First-principles data

In2YAlN4 (Cm)
functional: PET-OMat-S (machine-learned potential)
formation enthalpy: -0.64 eV/atom

zinc-blende GaAs (F-43m)
functional: PBEsol
formation enthalpy: -0.32 eV/atom
expt.: formation enthalpy -17 kcal/mol, or -0.369 eV/atom (298 K)

CSi3O8 (C2)
functional: PBE
remark: doubtful: it includes the strain energy of another functional's geometry
formation enthalpy: -2.24 eV/atom

Ga2SbBr (R-3m)
functional: PBEsol
formation enthalpy: -0.20 eV/atom